{"formula": "germanium-IV", "case": "neutral point defect V_Ge, pure-element reservoirs, 32-atom supercell", "observed": "Ge (Fd-3m): vacancy formation energy = 2 eV (quenching)", "xc": "PET-MAD-S 1.6 (machine-learned potential)", "ΔEf [eV]": 1.49}
{"formula": "hexagonal GST124", "case": "neutral point defect Te_Ge, pure-element reservoirs, 28-atom supercell", "xc": "optB88-vdW", "ΔEf [eV]": 0.29}